At the DFT-r2SCAN level, carborundum (SiC) [F-43m] (compression ∥ [110], all other σ<sub>ij</sub> = 0) (remark: past the first instability in r2SCAN) shows a shortest Si–C bond length at peak stress among bonds present in the unstrained crystal of 1.79 angstrom and a longest Si-C distance at maximum stress among pairs that are neighbours in the undeformed lattice of 1.84 angstrom.